DFT results

free-standing wz-GaN(0001) (bulk space group P6_3mc, thickness of 4 cation layers), 2×2 cell, with 3 × (F⁻ added on the positive face and H⁺ added on the negative face) per 35 Å² cell; LDA on r2SCAN+rVV10 geometries (remark: not checked against measurements; rough, as the bare film leaves this phase); adsorption energy ΔE_ads of HF on the bare slab, normalized per pair of surface charges added (negative if stabilizing) -3.274 eV
3C-SiC, Nb replacing C, with the pure elements as reservoirs; r2SCAN with HSE06 band edges (remark: not converged with the cell's size; not checked against measurements); formation energy ΔE_f with the Fermi level at the center of the bandgap 7.59 eV; most stable charge state with the Fermi level at midgap 1 e
amorphous phase of InGaZnO4 (3 K/ps quench), Ga atom (bonded to 4 O; 2.74 Å from the defect) at an O vacancy holding two H (charge +2; as one H on metal and a hydroxyl; the missing O was bonded to 2 In, 1 Ga and 1 Zn; nearest metals Ga at 1.9 Å, Zn at 2.1 Å, In at 2.3 Å, In at 2.5 Å and Zn at 3.3 Å); r2SCAN (remark: not checked against measurements; a learned potential made the glass; without the cell's charged background, about 0.2 eV higher per unit of positive charge; with the core hole its sign may differ); initial-state Ga 1s core-level binding energy shift relative to the Ga average in the defect-free film 0.26 eV; initial-state Ga 1s core-level shift (CLS) from the same atom's binding energy in the pristine structure 0.27 eV
cubic CeO2, F replacing O; r2SCAN; fluorine Bader net charge at a total defect charge of +1 -0.78 e
α-cristobalite SiO2(101) with 4.9 single silanols per nm², recoil ejection of H from the surface, kick along the outward normal to the H atom, which has 1 H-O bond to the surface and is outermost, 1.63 nm² cell at 0 K; HSE06 on r2SCAN geometries (remark: not checked against measurements); unrelaxed removal energy of neutral H (all atoms fixed) 5.60 eV
wurtzite ZnO with Mg on 50% of the cation sites, (0001) film at +2% biaxial strain, one quasi-random Zn24Mg24O48 cell, uniform polarization reversal through the layered hexagonal structure; r2SCAN (remark: the same calculation in r2SCAN+rVV10 missed its lab check; real films switch at far lower fields); intrinsic switching field from the maximum slope of the energy path, forward 11.3 MV/cm; intrinsic coercive field for backward switching, from the steepest slope of the energy path 11.3 MV/cm
clean (111) surface of platinum, one impact of a neutral 6.8 eV Xe atom, incident at 30° from the normal, on a line that passes 1.11 Å from Pt at the top and 1.77 Å from Pt at the top, slab at 0 K, depths below the host's highest atom, negative above it; r2SCAN molecular dynamics (remark: one trajectory, not a mean); kinetic energy of the impinging particle at a simulation time of 159.7 fs 1.59 eV; kinetic energy of the impinging particle at a simulation time of 201.7 fs 1.95 eV; kinetic energy of the impinging particle at a simulation time of 237.7 fs 2.03 eV; kinetic energy of the impinging particle at a simulation time of 309.7 fs 1.97 eV; kinetic energy of the impinging particle at a simulation time of 345.7 fs 1.93 eV
solid Al(C4H11N)(Me)Cl2 (C4H11N has SMILES CC(C)(C)N), molecular crystal, space group P212121, 4 formula units per primitive cell; rev-vdW-DF2 (remark: this method missed its lab check on differences between like compounds); vibrational zero-point energy of the vapour relative to the solid -3.3 kJ/mol
gaseous MgI(NH2), name: amidoiodomagnesium; ωB97M-V without VV10//ωB97X-D3(BJ); molecular dipole moment 1.87 D
H-terminated Si(100)-(2×1), one H per surface dimer atom, reaction BuPO3H2 → O2P(OH)Bu* + H* (by O-H scission, opening one of the surface's Si-Si bonds; BuPO3H2 = butylphosphonic acid), 1.18 nm² cell, gas at 10 Pa; transition-state theory on optB88-vdW//r2SCAN+rVV10 (remark: r2SCAN+rVV10 missed its lab check on sticking probabilities; a lower path may exist; with estimated vibrations); log10 of the rate constant from the adsorbed state in s⁻¹ at 250 °C 1.6
CH3N(C)CHCH(O)N(CH)CH3 on the (0001) surface of cobalt; rev-vdW-DF2; nearest surface Co distance from adsorbate C 1.83 Å; nearest surface Co distance from adsorbate N 2.17 Å; nearest surface Co distance from adsorbate O 1.98 Å; nearest surface Co distance from adsorbate H 1.84 Å; longest C–N bond in the adsorbed species 1.49 Å; C–C bond length in the adsorbate 1.54 Å
solution-phase equilibrium H2PO2⁻ + [Co(H2O)6]²⁺ ⇌ [Co(H2PO2)(H2O)5]⁺ + H2O (solvent: water), ligand, in any protonation state: hypophosphite; ωB97M-V/SMD//B3LYP-D4 with no outer waters (remark: this method missed its lab check; the method's mean absolute error on like measurements is 8.1 log units); log K for binding at 25 °C 6.3; standard-state reaction Gibbs free energy (25 °C) -36.1 kJ/mol